Simulation summary

Task: estimate the r2SCAN+D3(BJ) result for Pt$_3$SeS$_3$Te$_2$ in #156 ((0001) biaxial strain, ε = +1.2%).
Answer: unit-cell edge length a 3.803 Å, lattice constant c 14.72 Å, ρ 9.146 g/cc, mean nearest-neighbour (NN) spacing 2.522 Å, minimum distance from Te to its nearest neighbors 2.618 Å and distance from tellurium to the furthest atom in its first coordination sphere 2.618 Å